Computed values

Compound, Symmetry, Theory, Result
Sc2Ni3Zn, "P63/mmc, no. 194", r2SCAN, nearest neighbours (Ni–Ni) 2.44 Å; nearest neighbours (Ni–Zn) 2.44 Å; nearest neighbours (Sc–Ni) 2.80 Å
Cu2PtO4, "C2/m, no. 12", r2SCAN, nearest neighbours (Cu–O) 1.86 Å; nearest neighbours (Pt–O) 2.01 Å
NbCuSn, Pnma, r2SCAN, nearest neighbours (Cu–Sn) 2.49 Å; nearest neighbours (Nb–Cu) 2.79 Å
Cs2EuAt4, "I4/mmm, no. 139", r2SCAN+rVV10, nearest neighbours (Eu–At) 3.20 Å; nearest neighbours (Cs–At) 3.82 Å
Ba8P5H, "I-4, no. 82", r2SCAN+rVV10, nearest neighbours (Ba–P) 3.13 Å; nearest neighbours (Ba–H) 3.24 Å
YVFe11, Imm2, r2SCAN, nearest neighbours (V–Fe) 2.33 Å; nearest neighbours (Fe–Fe) 2.39 Å; nearest neighbours (Y–Fe) 3.00 Å
MgVPt14, P4/mmm, r2SCAN, nearest neighbours (Pt–Pt) 2.73 Å; nearest neighbours (V–Pt) 2.73 Å; nearest neighbours (Mg–Pt) 2.75 Å
Cs4PbS3, P21, r2SCAN+rVV10, nearest neighbours (Pb–S) 2.61 Å; nearest neighbours (Cs–S) 3.25 Å
LaIrIn2, "Cmcm, no. 63", r2SCAN, nearest neighbours (Ir–In) 2.83 Å; nearest neighbours (La–Ir) 2.86 Å
VFe3Ni4, "I4/mmm, no. 139", r2SCAN, nearest neighbours (Fe–Fe) 2.50 Å; nearest neighbours (Ni–Ni) 2.50 Å; nearest neighbours (V–Fe) 2.50 Å
LaNiZn, "C2/m, no. 12", r2SCAN, nearest neighbours (Ni–Zn) 2.54 Å; nearest neighbours (La–Ni) 2.88 Å
C2H8FN4O4P, Cc, r2SCAN+rVV10, nearest neighbours (H–N) 1.01 Å; nearest neighbours (H–O) 1.02 Å; nearest neighbours (C–O) 1.24 Å; nearest neighbours (C–N) 1.32 Å; nearest neighbours (P–O) 1.49 Å; nearest neighbours (P–F) 1.58 Å